| compound | case | theory | result |
|---|---|---|---|
| (2×1)-reconstructed Si(100) surface with one H per dimer atom, of which 3.4 per nm² are then replaced with Br | recoil ejection of SiBr from the surface, one run with SiBr recoiling as a unit at an initial 19.03 eV along the outward normal, bound to the surface by 3 Si–Si bonds, its Si starting 2.07 Å below the uppermost atom, 1.18 nm² supercell at 0 K | r2SCAN molecular dynamics | displacement of the most displaced slab atom as the departing SiBr clears the surface 0.96 angstrom |
| initially bare TiN(100) with 2.8 O_N substitutions per nm² | recoil ejection of TiO from the surface, Ti at z_top − 0.22 Å (z_top = highest atom), TiO kicked as one unit along the outward normal with its shared ligands, bonded to the surface via 3 Ti-N, 1 Ti-O and 4 O-Ti, A = 0.71 nm², T = 0 K, 11.07 eV recoil, single trajectory | r2SCAN molecular dynamics | displacement of the most displaced slab atom as the departing TiO clears the surface 0.23 angstrom |
| (111)-oriented aluminum with 21.8 × 10¹⁴ oxygen atoms/cm² added to its bare surface | recoil ejection of AlO from the surface, AlO incl. shared ligands, outward surface-normal recoil of 15.28 eV (one trajectory), 4 Al-Al, 3 Al-O, 2 O-Al surface bonds, Al 0.66 Å below the top atom, 0.83 nm² cell, 0 K | r2SCAN molecular dynamics | displacement of the most displaced slab atom as the departing AlO clears the surface 1.31 angstrom |
| (110)-oriented molybdenum with 3.6 × 10¹⁴ bromine atoms/cm² added to its bare surface | recoil ejection of MoBr from the surface, recoil of 9.744 eV along the outward normal given to the entire MoBr group with the ligands it shares with neighbours, 10 Mo–Mo and 2 Br–Mo surface bonds, Mo 2.07 Å beneath the top atom, cell area 0.84 nm², 0 K, one trajectory | r2SCAN molecular dynamics | displacement of the most displaced slab atom as the departing MoBr clears the surface 0.26 angstrom |